polar Pca2₁ phase of ZrO₂ with 6.25 cat.% Al and compensating vacancies on 1.56% of O sites, single-domain (111) epitaxial film at +1% in-plane biaxial strain, single Zr₃₀Al₂O₆₃ SQS, 1 ∥ long axis, 3 ∥ polarization defined relative to the fluorite phase
functional: r2SCAN+rVV10
clamped-ion piezoelectric constant e33: 0.55 C/m2
internal-strain term of e33: -1.76 C/m2
clamped-ion C33: 428 GPa

gas-phase ion-pair formation e⁻ + GaMe2(NSi2H6) → GaMe(NSi2H6)⁺ + CH3⁻ + e⁻
functional: PBE0-D3(BJ)//ωB97X-D3(BJ)
remark: not checked against measurements
thermochemical threshold Eth(0 K): 9.47 eV

Si₃₀C₁₀O₅₅H₃₀ supercell representing OSG (SiCOH) with 1 terminal methyl per 3 Si, one CH4 molecule, lowest-energy site in one cell, centered 2.38 Å from the nearest atom of the pristine glass, shortest H–H contact 2.27 Å
functional: r2SCAN+rVV10
remark: not checked against measurements; the glass is a bond-switching model
E(host + dissolved gas) − E(host) − E(free gas): -0.26 eV
ΔZPE of dissolution: 0.04 eV

CHCHCCHCH* on Si-terminated PtSi(011) (setting with b < a < c)
functional: rev-vdW-DF2
shortest C–Si bond length between adsorbate and surface: 1.83 Å
shortest C–Pt bond length between adsorbate and surface: 2.37 Å
internal C-H bond length of the adsorbate: 1.10 Å
longest intra-adsorbate C-C bond length: 1.47 Å

the gas-phase ion-pair formation e⁻ + MoSF3 → MoF3⁺ + S⁻ + e⁻
functional: B2GP-PLYP-D3(BJ)//ωB97X-D3(BJ)
remark: not checked against measurements
thermochemical threshold Eth(0 K): 11.52 eV

oxidation of the silicon–hydrogen bond of SiH₂F-H with H₂O₂ in aqueous medium, 3 extra explicit H2O, [etchant] = 1 M, multistep oxidation pathway
functional: DLPNO-CCSD(T)/CBS//B3LYP-D4 plus ωB97M-V/SMD solvation
remark: this method missed its lab check
largest free energy barrier at 25 °C measured from the reactants or any preceding minimum: 106.2 kJ mol⁻¹
log10 of the Eyring rate constant per bond (s⁻¹) at 25 °C and 1 M etchant: -5.8

AlAs (F4̄3m), coherent twin interface on the (111) plane, rotation twin
functional: LDA on r2SCAN geometries
remark: not checked against measurements
planar fault energy: 7.6 mJ/m²

ZnGaInO₄ (P2/m), substitutional S impurity at the O site, Ga and Zn ordered in rows, charge +1, spin 1/2, on the O site with 2 Ga and 2 Zn at a mean 2.03 Å, about Cs symmetry, nucleus: Zn with 4 O at 1.91 to 2.02 Å and 1 S at 2.46 Å, 2.46 Å from the atom with the most spin
functional: HSE06
remark: this charge is never the stable one; the isotropic part lacks core polarization
isotropic part of the zinc-67 hyperfine coupling: -32.6 MHz
axial component (A∥ − A_iso)/2 of the ⁶⁷Zn hyperfine tensor: 5.66 MHz